Calculations on the (110) surface plane of cubic Cu2HfSn (No. 225) with RPBE yield a ΔE_ads of undissociated H2O at the RPBE level of -0.63 eV. With RPBE, we obtain for the (001) surface plane of tetragonal Ti4N5 (No. 87) a ΔE_ads of undissociated H2O at the RPBE level of -0.41 eV. With RPBE, we obtain for the (001) surface of HfPdAu2 (Pmmn) a ΔE_ads of undissociated H2O at the RPBE level of -0.39 eV. Calculations on the (112) surface of TaGa3 (I4/mmm) with RPBE yield a ΔE_ads of undissociated H2O at the RPBE level of -0.37 eV. Calculations on the (10-10) surface plane of hexagonal MgTi5Ga3 (No. 193) with RPBE yield a ΔE_ads of undissociated H2O at the RPBE level of -0.54 eV. With RPBE, we obtain for the (11-1) surface of Y2O2(O2) (C2/m) a ΔE_ads of undissociated H2O at the RPBE level of -0.52 eV. Calculations on the (010) surface plane of orthorhombic Y3Co (No. 62) with RPBE yield a ΔE_ads of undissociated H2O at the RPBE level of -0.68 eV. With RPBE, we obtain for the (10-1) surface plane of monoclinic Mo2SbS2 (No. 11) a ΔE_ads of undissociated H2O at the RPBE level of -0.27 eV. With RPBE, we obtain for the (10-10) surface of V2AlN (P63/mmc) a ΔE_ads of undissociated H2O at the RPBE level of -0.31 eV. With RPBE, we obtain for the (114) surface of La3Ag4Si4 (Immm) a ΔE_ads of undissociated H2O at the RPBE level of -0.56 eV. With RPBE, we obtain for the (01-12) surface plane of rhombohedral Sc3Hf5N8 (No. 166) a ΔE_ads of undissociated H2O at the RPBE level of -0.35 eV. With RPBE, we obtain for the (111) surface plane of orthorhombic TaMoB2 (No. 38) a ΔE_ads of undissociated H2O at the RPBE level of -0.68 eV. Calculations on the (001) surface plane of β-Mo2N with RPBE yield a ΔE_ads of undissociated H2O at the RPBE level of -0.32 eV. Calculations on the (131) surface of Fe2Ni (Cmcm) with RPBE yield a ΔE_ads of undissociated H2O at the RPBE level of -0.20 eV. With RPBE, we obtain for the (111) surface plane of cubic MgPtIn (No. 216) a ΔE_ads of undissociated H2O at the RPBE level of -0.53 eV. Calculations on the (0001) surface plane of hexagonal Ti3Al (No. 194) with RPBE yield a ΔE_ads of undissociated H2O at the RPBE level of -0.48 eV.